Computed values

- ScCrO3 (Pnma), at 600 K: r2SCAN+U frequency below which heat is carried (50%) 100 cm-1, frequency below which heat is carried (90%) 395 cm-1